| compound | symmetry | case | observed | method | remark | result |
|---|---|---|---|---|---|---|
| RbCl | Pm-3m | -1.2% biaxial strain in the (110) plane | unstrained RbCl (Fm-3m): band gap = 8.3 eV | RPBE | - | calculated min. direct gap 4.711 eV |
| Ni2GaAl | P4/mmm | -2% biaxial strain in the (110) plane | - | DFT-LDA | - | average DOS within approximately ±0.2 eV of the Fermi level 0.400 states/eV per atom; average band velocity magnitude at E_F 7.074 10⁵ m/s; elastic strain energy 4.435 meV per atom; mean in-plane stress (negative in compression) -2.996 GPa |
| SrBaTi2O6 | P4/mmm | - | - | r²SCAN+D3(BJ) | doubtful | direction-averaged hole mass m_h (harmonic mean) 1.191 m_e |
| Mg3HgTe4 | R3m | - | - | GGA-PBEsol | - | mean atomic volume 33.7 Å3/atom |
| YAlN2 | P3m1 | -0.8% biaxial strain in the (0001) plane | - | GGA-PBEsol | - | cell parameter a 3.419 Å; c-axis length 10.98 Å; density 4.299 g/cm3; mean nearest-neighbour distance 1.998 Å; shortest Al–neighbor distance in the first coordination shell 1.871 Å; distance from Al to its farthest first-shell neighbor 2.037 Å |
| BiGe2SbS5 | - | nanosheet, +0.75% biaxial strain in its plane | - | r²SCAN | - | mean nearest-neighbour distance 2.708 Å; thickness t measured between outermost atomic centres 12.71 Å; shortest S–neighbor distance in the first coordination shell 2.664 Å; distance from S to its farthest first-shell neighbor 2.983 Å |
| C15 TaV2 | Fd-3m | - | - | DFT-LDA | - | average DOS within approximately ±0.2 eV of the Fermi level 1.290 states/eV per atom |
| Hf2Nb2CN3 | R-3m | - | - | optB88-vdW | doubtful: it includes the strain energy of another functional's geometry | ΔE_f -1.41 eV per atom |
| YScGaN3 | P3m1 | -1.2% biaxial strain in the (0001) plane | - | GGA-PBEsol | - | mean atomic volume 11.4 Å3/atom |
| CrMoN2 | Pmm2 | - | - | GGA-PBEsol | - | average DOS within approximately ±0.2 eV of the Fermi level 0.613 states/eV per atom; average band velocity magnitude at E_F 3.588 10⁵ m/s |
| Sc4AlN5 | C2/m | - | - | PET-MAD-S 1.6 (machine-learned potential) | - | G_VRH 164.4 GPa; aggregate Young's modulus Y (VRH) 389.4 GPa; VRH Poisson's ratio 0.184; polycrystalline longitudinal sound velocity 9.944 km s⁻¹; shear sound speed (polycrystalline) 6.186 km s⁻¹; elastic Debye temperature θ_D 921.1 K |
| rutile TaO2 | P42/mnm | - | - | LAK | - | average DOS within approximately ±0.2 eV of the Fermi level 0.345 states/eV per atom |
| SrHfTe6 | - | nanosheet, +2% biaxial strain in its plane | - | revPBE | - | average DOS within approximately ±0.2 eV of the Fermi level 0.415 states/eV per atom |
| Ti2PtPdSi4 | Pm | -3.6% biaxial strain in the (100) plane, other dimensions held | - | GGA-PBE | - | calculated E_gap 0.00 eV |
| InAl2As3 | P3m1 | - | - | MACE-MPA-0 (machine-learned potential) | - | C44 23.40 GPa; VRH Poisson's ratio 0.320; Vickers hardness predicted by an empirical model 4.155 GPa; polycrystalline longitudinal sound velocity 4.902 km s⁻¹; shear sound speed (polycrystalline) 2.523 km s⁻¹; elastic Debye temperature θ_D 286.9 K |
| ilmenite-type zinc metagermanate | R-3 | +1% biaxial strain in the (10-10) plane | - | PET-OMAD-S (machine-learned potential) | - | mean atomic volume 10.0 Å3/atom |
| ThB12 (thorium dodecaboride) | Fm-3m | at 2.5 GPa | - | GGA-PBEsol | - | lowest optical-branch frequency at the BZ center (negative for an imaginary mode) 256.4 cm⁻¹ |
| CdMnS2 | Cm | - | - | GGA-PBEsol | - | shortest S–neighbor distance in the first coordination shell 2.354 Å; distance from S to its farthest first-shell neighbor 2.522 Å |
| InSbTe2Se | - | nanosheet | - | r²SCAN+D3(BJ)-ATM | doubtful | ionization potential 5.59 eV |
| CO2 | P3221 | - | - | GGA-PBEsol | - | calculated min. direct gap 6.193 eV |
| Mg2Cd2SeTe3 | Fmm2 | +2.4% biaxial strain in the (001) plane | - | PET-OMAD-S+D3(BJ) (machine-learned potential) | - | elastic strain energy 3.347 meV per atom; mean in-plane stress (negative in compression) 0.741 GPa |
| Ga2Al2N3As | Pm | - | - | GGA-PBEsol | - | cell parameter a 5.478 Å; lattice parameter b 3.340 Å; c-axis length 5.844 Å; density 4.821 g/cm3; mean nearest-neighbour distance 1.980 Å; lattice parameter β (conventional cell) 90.03 ° |
| KRbAu2 | Fm-3m | - | - | GGA-PBEsol | - | polycrystalline longitudinal sound velocity 2.218 km s⁻¹; shear sound speed (polycrystalline) 1.195 km s⁻¹; elastic Debye temperature θ_D 129.3 K |
| ZrTi2PdSi4 | Pm | +3% uniaxial strain along [010] | - | vdW-DF-cx | doubtful: the average over energy may be far from the value at the Fermi level itself, and can even change the other way | average DOS within approximately ±0.2 eV of the Fermi level 0.613 states/eV per atom |